Computed values

Formula	Case	Method	Remark	Result
vacant oxygen site near the boundary between amorphous SiO₂ and the (2̄01) face of β-phase Ga₂O₃	1.3 Å into the amorphous SiO2 from interface 2, at a site bonded to 2 Si	HSE06 hybrid DFT	one site in one model; a metastable level; this method missed its lab check	transition level above valence band of amorphous SiO2 (+1/0) 3.24 eV; transition level below conduction band of amorphous SiO2 (+1/0) 4.23 eV
interstitial hydrogen near the interface between amorphous HfO₂ and the underlying amorphous SiO₂	3.4 Å into the amorphous SiO2 from interface 1, bonded to 1 O at charge +1, bonded to 1 Si at charge -1	HSE06 hybrid DFT	one site in one model; a metastable level; this method missed its lab check	transition level above valence band of amorphous SiO2 (0/-1) 2.85 eV; transition level below conduction band of amorphous SiO2 (0/-1) 4.62 eV